According to r²SCAN+rVV10, SiH2I2 adsorbate on a bare α-Al2O3(0001) slab (undissociated, 0.73 molecules/nm²) (remark: at best metastable, as a reacted form is lower in r2SCAN+rVV10) has an adsorbate net charge from Bader analysis of 0.01 e and an adsorption-induced change in vacuum level, ΔE_vac of 0.16 eV.
At the r²SCAN+rVV10 level, HfCp2Cl2 adsorbed on bare Cu(111) (undissociated, 1.14 molecules/nm²) shows an adsorbate net charge from Bader analysis of -0.03 e and a work function change upon adsorption of -0.94 eV.
At the r²SCAN+rVV10 level, SF4 on α-cristobalite SiO2(101) with 2.4 trimethylsiloxy and 2.4 OH groups per nm² (undissociated, 0.61 molecules/nm²) (remark: distant slab atoms move, so it may depend on the cell's size; one of several forms of this termination; at best metastable, as a reacted form is lower in r2SCAN+rVV10) shows an adsorbate net charge from Bader analysis of -0.04 e and an adsorption-induced change in vacuum level, ΔE_vac of 0.07 eV.
At the rev-vdW-DF2 level, CH2C(O)O on Ru(10-11) shows a q_ads (Bader) of -0.93 e, an adsorbate-induced work function change, one adsorbate per 0.93 nm² of -0.10 eV and a largest harmonic frequency of the adsorbed species of 3063 1/cm.
According to rev-vdW-DF2, H2 on Rh(111) with 2.0 preadsorbed CH2CHCH2 per nm² (surface cell area 1.01 nm²) (remark: it may split as it lands) has a q_ads (Bader) of -0.01 e, an adsorption-induced work function change of -0.09 eV and a largest harmonic frequency of the adsorbed species of 2125 1/cm.
At the rev-vdW-DF2 level, CH3CH2CH2 adsorbed on Mo(110) shows a q_ads (Bader) of -0.50 e, an adsorbate-induced work function change, one adsorbate per 1.12 nm² of -0.63 eV and a largest harmonic frequency of the adsorbed species of 3016 1/cm.
At the r²SCAN+rVV10 level, SF4 adsorbed on Si(100)-(2×1), with one Cl on each dimer atom (coverage 0.85 per nm², intact) (remark: at best metastable, as a reacted form is lower in r2SCAN+rVV10) shows an adsorbate net charge from Bader analysis of -0.02 e and an adsorption-induced change in vacuum level, ΔE_vac of 0.21 eV.
At the r²SCAN+rVV10 level, 1,3-dimethylimidazol-2-ylidene adsorbed on TiN(111), with a full layer of O in the places of the next N, and H on one O in three (undissociated, 1.08 molecules/nm²) (remark: the search probably missed a loosely bound state; an idealized termination; at best metastable, as a reacted form is lower in r2SCAN+rVV10; a bond of the surface opens) shows an adsorbate net charge from Bader analysis of 1.30 e and a work function change upon adsorption of -2.04 eV.